Simulation summary

Ni4N (tetranickel nitride) [P-43m, no. 215] / MACE-MPA-0 (machine-learned potential) / E_form: 0.22 eV atom⁻¹
Ag5NiSn2 [Pm, no. 6] / PET-OMat-S (machine-learned potential) / E_form: 0.02 eV atom⁻¹
ordered In0.5Al0.5N [R-3m, no. 166] / PET-MAD-S 1.6+D3(BJ) (machine-learned potential) / E_form: -0.64 eV atom⁻¹
antiperovskite Ni3ZnC / PBE / E_form: -0.08 eV atom⁻¹